First-principles data

compound & symmetry & case & functional & remark & result \\
\hline
C$_{22}$H$_{12}$N$_2$O$_2$S & #2 & P = 1.5 GPa & HSE06+D3(BJ) & - & calculated minimum vertical band gap 1.332 eV \\
C26H16O2 & P21/c & - & rVV10 & doubtful: the cell isn't fully relaxed & electron band mass 1.29 m₀ \\
Zr$_3$CP & #63 & - & DFT-PBEsol & - & formation energy from the elements -1.2 eV/atom \\
CoIr$_2$Zr$_4$ & #166 & - & DFT-r2SCAN & - & density 9.896 g/cc; mean NN distance 2.790 Å; unit cell dimension a 4.589 Å; c 22.31 Å; average distance from the Zr site to its first coordination shell 2.945 Å \\